Calculated properties

- titanium niobium oxide TiNbO4 (I-4m2): r2SCAN (remark: doubtful: the cells may be in different spin or electronic states, so their differences needn't come from the stated change) DOS within ~0.2 eV of EF 0.432 states/eV per atom
- potassium calcium tantalum oxide K2CaTa2O7 (I4/mmm): SevenNet-0 (machine-learned potential) stiffness matrix element C44 29.68 GPa, Poisson's ratio (Voigt–Reuss–Hill average) 0.266, longitudinal sound speed in the polycrystalline material 5.413 km s⁻¹, aggregate shear-wave velocity VS 3.055 km s⁻¹, Debye temperature from elastic constants 414.0 K
- AgF2H (R-3m), -1% biaxial strain in the (0001) plane: PBEsol elastic strain energy 0.363 meV/atom, average of the two in-plane principal stresses (tension taken as positive) -0.179 GPa
- Ni2CuSn (Fm-3m), +1% uniaxial strain along [110]: HSE06 calculated band gap 0.00 eV
- magnesium silver manganese oxide MgAg2Mn2O6 (R-3): rSCAN calculated band gap 1.68 eV
- Nb-Mn-Co-Zn compound Nb3Mn5Co3Zn (P3m1): PBEsol+DMFT largest long-lived d-shell local moment in the paramagnetic state 0.790 μ_B, highest instantaneous on-site magnetic moment of the d electrons 2.164 μ_B, mass enhancement m*/m 1.570
- CuAgHgSiSe2Te2 (C2): PBEsol volume 26.2 A^3/atom
- Mn-Al compound Mn4Al3 (I4/mmm): PBEsol DOS within ~0.2 eV of EF 0.745 states/eV per atom
- Hf-Zr-Ga-Bi compound Hf3Zr3GaBi2 (P-62m): MACE-MPA-0 (machine-learned potential) stiffness matrix element C44 73.32 GPa, Poisson's ratio (Voigt–Reuss–Hill average) 0.281, longitudinal sound speed in the polycrystalline material 4.043 km s⁻¹, aggregate shear-wave velocity VS 2.233 km s⁻¹, Debye temperature from elastic constants 263.1 K
- Sc-Cu compound Sc3Cu4 (I4/mmm), +1.6% biaxial strain in the (001) plane: SevenNet-0 (machine-learned potential) elastic strain energy 1.722 meV/atom, average of the two in-plane principal stresses (tension taken as positive) 1.116 GPa
- GaAl4P5 (I-4m2): HSE06 E_f -0.68 eV atom⁻¹
- zinc indium tin oxide ZnIn2SnO6 (R3): r2SCAN hole conductivity effective mass (directional harmonic mean) 2.027 m_0, median optical transition energy 8.721 eV